Calculated properties

SiO₂/Si(001) stack compressed biaxially by 1.5%, O atom (bonded to 2 Si at 1.59 Å with an angle of 167°; 5.8 Å into the amorphous SiO2 from the interface) in a stack by HSE06 ΔSCF (remark: atoms' shifts narrowly missed their lab check; one small model of the interface) → core-level O 1s binding-energy shift (relative to the mean line inside the amorphous SiO2) -0.10 eV
a-InGaZnO₄ (cooling rate 270 K/ps), O atom (neighbours Ga at 1.88 Å (which has 4 O), Zn at 2.02 Å (4 O), Zn at 2.07 Å (4 O), In at 2.35 Å (5 O); 2.53 Å from the defect) at interstitial H (charge -1; as H on metal; nearest metals Zn at 1.6 Å, In at 1.8 Å, Ga at 2.5 Å, Zn at 3.0 Å and In at 3.2 Å) by r²SCAN ΔSCF (remark: not checked against measurements; a learned potential made the glass; usually not the lowest form at this charge; without the cell's charged background, about 0.2 eV higher per unit of positive charge) → core-level O 1s binding-energy shift (relative to its element's mean in the defect-free film) 0.23 eV
amorphous multicomponent oxide with In, Ga and Zn cations in a mole ratio of 2:2:1, O atom (neighbours Ga at 1.87 Å (which has 4 O), Zn at 2.03 Å (4 O), In at 2.26 Å (6 O), In at 2.61 Å (6 O)), defect-free, quenched sample 8 by r²SCAN ΔSCF (remark: not checked against measurements; a learned potential made the glass) → core-level O 1s binding-energy shift (relative to its element's mean in the defect-free film) -0.38 eV
SiO₂-on-Si₃N₄ structure, O atom (bonded to 2 Si at 1.67 Å and 1 Na at 2.37 Å; bonded to the added Na; 4.3 Å into the amorphous SiO2 from the interface) at interstitial Na (charge +1; 2.9 Å into the amorphous SiO2 from the interface) in a stack by HSE06 ΔSCF (remark: atoms' shifts narrowly missed their lab check; one small model of the interface) → core-level O 1s binding-energy shift (relative to the mean line inside the amorphous SiO2 without the defect) 0.92 eV
OH-terminated α-cristobalite SiO₂(101) bearing 4.9 single Si–OH groups per square nanometer, O atom (in C6H19HfInN3O2; bonded to H and In; accepting an H bond from O) of the adsorbed product of the step In-O-H* + Hf(NMe2)4 → In-O-Hf(NMe2)3* + HNMe2 (earlier: InMe3 binds at O-H and loses Me as CH4, then H2O replaces the grafted group's Me with OH, releasing CH4 (twice)), coverage 0.61 per nm² by HSE06 ΔSCF on r²SCAN+rVV10 geometries (remark: not checked against measurements; the product may have lower forms) → core-level O 1s binding-energy shift (relative to O bonded to 2 H in gaseous H2O) -2.61 eV
alpha-Al₂O₃ (R3̄c), substitutional Rh impurity at the Al site, charge 0, atom: O with 3 Al at 1.85 to 2.01 Å and 1 Rh at 2.02 Å, 2.0 Å from the defect by PBEsol ΔSCF on r²SCAN geometries (remark: such values missed their lab check) → core-level O 1s binding-energy shift (relative to the perfect crystal) 0.11 eV
monoclinic HfO2 (P21/c), Au on Hf's site, charge -1, atom: O with 3 Hf at 2.04 to 2.16 Å, 3.0 Å from the defect by HSE06 ΔSCF on r²SCAN geometries (remark: such values missed their lab check) → core-level O 1s binding-energy shift (relative to the same site in the perfect crystal) -1.06 eV, core-level O 1s binding-energy shift (relative to the mean over O's sites in the perfect crystal) -0.80 eV
amorphous Al₂O₃/amorphous SiO₂ heterostructure, O atom (bonded to 1 Si at 1.59 Å and 1 Al at 1.78 Å with an angle of 132°; 2.7 Å from the defect's centre; 1.3 Å into the amorphous SiO2 from the interface) at an O vacancy (charge 0; 1.2 Å into the amorphous Al2O3 from the interface) in a stack by HSE06 ΔSCF (remark: atoms' shifts narrowly missed their lab check; one small model of the interface) → core-level O 1s binding-energy shift (relative to the same atom without the defect) -0.36 eV